TiO2-terminated SrTiO3(001)–Ni(111) interface / r2SCAN+rVV10 (remark: this method failed a lab check: a work of adhesion's change between two substrates) / ideal work of separation: 1.54 J m⁻² / work of adhesion Wad (at most 2γ_metal): 1.54 J m⁻² / equilibrium contact angle: 112 deg
SrF2(110) [Fm-3m] grown on SrZrO3(001) [Pnma] / r2SCAN+rVV10 / ideal work of separation: 0.956 J m⁻² / shortest interfacial contact distance: 2.19 Å / potential step due to the interface dipole: -1.76 eV
YCu5(10-10) [P6/mmm] grown on TaN(100) [Fm-3m], fit 2 / r2SCAN+rVV10 / ideal work of separation: 2.52 J m⁻² / shortest interfacial contact distance: 2.09 Å / contact potential difference: 0.428 eV
NaCl(100) [Fm-3m] grown on Si(100) [Fd-3m], fit 2 / r2SCAN+rVV10 / ideal work of separation: 0.301 J m⁻² / shortest interfacial contact distance: 2.28 Å / potential step due to the interface dipole: -1.33 eV
CuSe2(010) [Pnnm] grown on TiGa3(001) [I4/mmm] / r2SCAN+rVV10 / ideal work of separation: 2.37 J m⁻² / shortest interfacial contact distance: 2.45 Å / contact potential difference: 0.928 eV
PbTiO3(100) [P4mm] grown on CdTe(110) [F-43m] / r2SCAN+rVV10 / ideal work of separation: 0.339 J m⁻² / shortest interfacial contact distance: 2.29 Å / potential step due to the interface dipole: -0.605 eV
VN(100) [Fm-3m] grown on Cu(100) [Fm-3m] / r2SCAN+rVV10 / ideal work of separation: 1.73 J m⁻² / shortest interfacial contact distance: 2.06 Å / contact potential difference: -0.791 eV
Nb(110) [Im-3m] grown on SrRuO3(100) [Pnma] / r2SCAN+rVV10 / ideal work of separation: 4.10 J m⁻² / shortest interfacial contact distance: 2.02 Å / contact potential difference: -0.210 eV
IrGe4(10-11) [P3_121] grown on SrSe(100) [Fm-3m] / r2SCAN+rVV10 (remark: this method failed a lab check: work of separation) / ideal work of separation: 0.780 J m⁻²
BaAgSb(10-12) [P6_3/mmc] grown on GaSe(0001) [P6_3/mmc], fit 2 / r2SCAN+rVV10 / ideal work of separation: 0.363 J m⁻² / shortest interfacial contact distance: 2.98 Å / potential step due to the interface dipole: -0.241 eV
SrMg2Sb2(10-11) [P-3m1] grown on CaF2(110) [Fm-3m] / r2SCAN+rVV10 / ideal work of separation: 0.676 J m⁻² / shortest interfacial contact distance: 1.94 Å / potential step due to the interface dipole: 1.82 eV
Li(110) [Im-3m] grown on HgPo(100) [Fm-3m], fit 2 / r2SCAN+rVV10 / ideal work of separation: 1.77 J m⁻² / shortest interfacial contact distance: 2.73 Å / contact potential difference: -1.69 eV
Mg(0001) [P6_3/mmc] grown on Ge(111) [Fd-3m] / r2SCAN+rVV10 (remark: this method failed a lab check: work of separation) / ideal work of separation: 1.57 J m⁻²
ScB2(11-20) [P6/mmm] grown on TiO2(112) [I4_1/amd] / r2SCAN+rVV10 (remark: this method failed a lab check: work of separation) / ideal work of separation: 1.98 J m⁻²
As2S3(010) [P2_1/c] grown on InP(110) [F-43m] / r2SCAN+rVV10 / ideal work of separation: 0.383 J m⁻² / shortest interfacial contact distance: 2.89 Å / potential step due to the interface dipole: -0.314 eV
Pbca HfO2(010) on P-3m1 Ge2Sb2Te5(0001) / r2SCAN+rVV10 / ideal work of separation: 0.409 J m⁻² / shortest interfacial contact distance: 2.91 Å / potential step due to the interface dipole: 0.620 eV